DFT results

Pb4SnTe5 (R-3m) (-2% biaxial strain in the (0001) plane) was studied in r2SCAN+rVV10, where its energy relative to the unstrained cell equals 5.792 meV/atom and its mean in-plane stress, positive in tension equals -1.385 GPa.
Within GGA-PBEsol, CsNaSe (P-6m2) (on the lattice of CsNaS) is found to have a calculated band gap of 1.86 eV.
ZnInAsSe (R3m) (-0.5% biaxial strain in the (0001) plane) was studied in GGA-PBEsol, where its volume equals 25.3 Å³/atom.
Within GGA-PBEsol, hexagonal SnHgYb (P6$_3$mc) (+2% (0001) biaxial strain) is found to have an energy relative to the unstrained cell of 8.100 meV/atom and a mean in-plane stress, positive in tension of 2.533 GPa.
Within optB88-vdW, trigonal CdSbP (P3m1) (remark: without LO-TO splitting) is found to have a highest zone-center phonon frequency of 219 cm-1.
Within r²SCAN, trigonal Zn$_7$CdS$_4$Se$_4$ (P3m1) is found to have a density of 4.828 g/cm³, a mean distance to the nearest neighbour of 2.389 Å, a lattice constant a of 3.937 Å, a lattice constant c of 25.99 Å and a mean distance from the Cd site to its 4 nearest neighbours of 2.564 Å.
Within HSE06, Ag2HgGeSSe3 (Cm) (+1% biaxial strain in the (001) plane, other dimensions held) is found to have a calculated smallest direct gap of 0.701 eV.
Within r²SCAN, tetragonal CoFe$_2$Ge (P4/mmm) (under biaxial strain of +1% in the (100) plane, other dimensions fixed) (remark: without LO-TO splitting) is found to have a highest zone-center phonon frequency of 270 cm-1.